r2SCAN+rVV10 predicts that Sc3BiSe4TeS [Cm] has a mean distance from Bi to its 6 nearest neighbours of 2.966 Å and a mean distance from Sc to its 6 nearest neighbours of 2.770 Å.

HSE06+D3 predicts that BiScSb2S3Te3 [Pm, monoclinic] has a mean distance from Bi to its 6 nearest neighbours of 3.010 Å and a mean distance from Sc to its 6 nearest neighbours of 2.756 Å.